{"compound": "oxygen-vacancy–fluorine complex near the interface of an amorphous Al2O3 film on amorphous SiO2", "system": "d_int = 2.1 Å (in a-Al2O3, from interface #1)", "method": "HISS", "remark": "one site in one model; a metastable level in HSE06; includes a wider rearrangement of the stack; the same calculation in HSE06 missed its lab check", "thermodynamic charge-state transition energy (0/-1) measured from the valence band top of amorphous Al2O3 [eV]": 5.05}
{"compound": "N on O's site near the interface of amorphous Al2O3 on amorphous In3GaZn2O8", "system": "5.3 Å into the amorphous Al2O3 from interface 1, at a site bonded to 4 Al", "method": "HSE06", "remark": "one site in one model; this method missed its lab check", "thermodynamic charge-state transition energy (0/-1) measured from the valence band top of amorphous Al2O3 [eV]": 2.10, "E_C − E_t (0/-1, a-Al2O3) [eV]": 3.34}
{"compound": "Si occupying one C site near the interface between (0001)-oriented 4H-SiC and its Al2O3 overlayer", "system": "depth 3.2 Å in 4H-SiC from interface 2, C-face (000-1) 4H-SiC/Al2O3, 4-fold Si-coordinated site", "method": "HSE06", "remark": "one site in one model; a metastable level; this method missed its lab check", "thermodynamic charge-state transition energy (-1/-2) measured from the valence band top of amorphous Al2O3 [eV]": 4.36, "E_C − E_t (-1/-2, a-Al2O3) [eV]": 1.08}
{"compound": "V_O near the a-HfO2/a-Al2O3 interface", "system": "site in the amorphous HfO2 film, 1.9 Å off interface 1, CN = 3 (Hf)", "method": "HSE06", "remark": "one site in one model; a metastable level; this method missed its lab check", "thermodynamic charge-state transition energy (0/-1) measured from the valence band top of amorphous Al2O3 [eV]": 4.61, "E_C − E_t (0/-1, a-Al2O3) [eV]": 0.82, "thermodynamic charge-state transition energy (-1/-2) measured from the valence band top of amorphous HfO2 [eV]": 4.45, "E_C − E_t (-1/-2, a-HfO2) [eV]": 1.10, "thermodynamic charge-state transition energy (-1/-2) measured from the valence band top of amorphous Al2O3 [eV]": 4.61, "E_C − E_t (-1/-2, a-Al2O3) [eV]": 0.83}